DFT results

Compound, System, Theory, Remark, Result
amorphous InGaZnO₄ quenched at 270 K/ps, "In atom (bonded to 5 O; 2.70 Å from the defect) at interstitial H (charge +1; as a hydroxyl; nearest metals Zn at 2.6 Å, Ga at 2.7 Å, In at 2.7 Å, Zn at 2.7 Å and Zn at 2.8 Å)", r²SCAN, "not checked against measurements; a learned potential made the glass; without the cell's charged background, about 0.2 eV higher per unit of positive charge; with the core hole its sign may differ", "initial-state ΔBE(In 1s) vs. the In mean in the defect-free film 0.18 eV; initial-state contribution to the In 1s binding energy shift, referenced to the same atom with no defect present 0.24 eV"
"gallium zinc oxide (amorphous, 2 Ga per 1 Zn)", "O atom (neighbours Ga at 1.86 Å (which has 4 O), Ga at 1.93 Å (5 O), Ga at 1.99 Å (4 O); 2.18 Å from the defect) at an O vacancy holding one H (charge -1; as H on metal; the missing O was bonded to 3 Ga; nearest metals Ga at 1.9 Å, Ga at 1.9 Å, Ga at 2.3 Å, Zn at 3.2 Å and Ga at 3.3 Å)", r²SCAN, "such values missed their lab check; a learned potential made the glass; metals trap two of the electrons, and in HSE06 such forms are almost never as stable as charge +1", oxygen-17 quadrupolar coupling C_Q 6.01 MHz; EFG tensor asymmetry 0.42
amorphous SiO₂ with 4.1 OH/nm², "tris(acetylacetonato)ruthenium adsorbed on a full inhibitor layer of bis(dimethylamino)dimethylsilane (bound by SiMe2(NMe2)2 + H* → SiC4H12N* + C2H7N; 2.1 per nm²), 1.45 nm² supercell", r²SCAN+rVV10, not checked against measurements; crowded by its periodic images; one patch of a glass that a learned potential made; the slab has a lower form, energy change on adsorption of the intact molecule (negative if bound) -0.90 eV
gas-phase dissociation NiF(dmamp) → NiF + dmamp, dmamp: 1-dimethylamino-2-methyl-2-propoxo, B2GP-PLYP-D3(BJ)//ωB97X-D3(BJ), not checked against measurements, BDE at 0 K 4.41 eV
perovskite cell of 4 SrTiO₃ units with 1 of its titanium atoms replaced by hafnium, "(111) film clamped to the lattice of SrRuO3, space group P1, pseudocubic axes a ≤ b ≤ c, single domain at 0 K and fixed strain", LDA, "the same calculation in r2SCAN+rVV10 missed its lab check; functionals disagree over twofold along one direction; for one orientation of the dopants; the cell is polar, so this may be a frozen ferroelectric's response; omits the quantum motion that keeps real SrTiO3 non-polar", smallest eigenvalue of the static dielectric tensor 69.1; second-largest eigenvalue of the total (electronic + ionic) dielectric tensor 181; maximum principal static relative permittivity 306
substitutional P at a site 1.4 Å below the Mo(100) surface, -, r²SCAN+rVV10 on rescaled rev-vdW-DF2 geometries, the same calculation in rev-vdW-DF2 missed its lab check on pure metals, formation energy of substitutional P at the Mo site relative to PH₃(g) − 3/2 H₂(g) and Mo(s) -0.21 eV; energy of segregation from the corresponding site 4.6 Å deep to this site (negative if favorable) -0.55 eV
zinc-blende AlP, iron incorporated on the aluminum sublattice (Fe_Al), HSE06, -, "shortest Fe–P bond length, q = 0 2.37 angstrom; Δr(Fe) from the lattice site, q = 0 0.02 angstrom; shortest Fe–P bond length, q = -1 2.38 angstrom; Δr(Fe) from the lattice site, q = -1 0.02 angstrom"
vacuum-separated HfO₂ (110) slab containing 4 cation planes and constructed from the nonpolar orthorhombic structure (space group Pbcn), "Miller indices referred to a 4.9 × 5.7 × 5.2 Å cell, 3 H₂O adsorbed per 39 Å² surface cell on each side", PBEsol on r²SCAN+rVV10 geometries, the same calculation in r2SCAN+rVV10 missed its lab check, "specific surface energy (mean of both faces, relative to the crystal and free H2O at 0 K) -0.35 J/m2; energy of adsorption on the initially bare film, per H₂O (negative when energetically favoured) -1.486 eV"